pyrite-type gold diantimonide, at 8 GPa by PET-OMAD-S (machine-learned potential) (remark: without LO-TO splitting) -> top optical phonon 190 cm-1
Mg2SiO4 [Fd-3m] by WC -> mean electron mass 0.38 m_e
Ag2CuAl [I-4m2] by DFT-r2SCAN (remark: without LO-TO splitting) -> top optical phonon 229 cm-1
lithium iodide (LiI) [Fm3̄m], at 0.5 GPa by DFT-r2SCAN -> lattice constant a 5.951 Å, density 4.219 g/cm³, mean distance to the nearest neighbour 2.975 Å, shortest distance from Li to its first shell of neighbours 2.975 Å, longest distance from Li to its first shell of neighbours 2.975 Å, change in volume -2.202 %; vs measured: LiI (Fm-3m) at ambient pressure: density = 4.061 g/cm³ (single crystal, 298 K); LiI (rock salt, Fm-3m) at ambient pressure: a = 6 Å (X-ray diffraction)
B₂AsSb [R3m], +0.75% [0001] uniaxial strain by DFT-PBEsol -> lattice constant a 3.537 Å, lattice constant c 17.50 Å, density 5.736 g/cm³, mean distance to the nearest neighbour 2.118 Å, shortest distance from B to its first shell of neighbours 2.062 Å, longest distance from B to its first shell of neighbours 2.284 Å
rhombohedral potassium niobate [R3m], ε_biax = -2.25% in the (0001) plane, all other strains zero by DFT-PBE (remark: doubtful) -> hole mass (harmonic mean over directions) 1.458 m_e
RhCuAl₂ [P4/mmm] by PET-OMAD-S (machine-learned potential) -> bulk modulus 153 GPa
KTaO3 [Pm-3m], -3.6% biaxial strain in the (001) plane by GW (G0W0@PBEsol) -> theoretical band gap 3.51 eV; vs measured: unstrained KTaO3 (perovskite, Pm-3m): band gap = 3.5 eV